Calculated properties

| formula | symmetry | system | functional | remark | A_iso(¹¹⁵In) [MHz] | anisotropic ¹¹⁵In hyperfine interaction constant b (A∥ = a + 2b) [MHz] |
|---|---|---|---|---|---|---|
| bixbyite In2O3 | Ia-3 | Zn on In's site, charge +1, spin 1, on the In site with 6 O at a mean 2.19 Å, about C2 symmetry, nucleus: In with 6 O at 2.14 to 2.21 Å, 2.16 Å from the atom with the most spin, mean of 2 alike | hybrid DFT (HSE06) | a lower, rearranged state exists; the isotropic part lacks core polarization | -67.4 | -1.76 |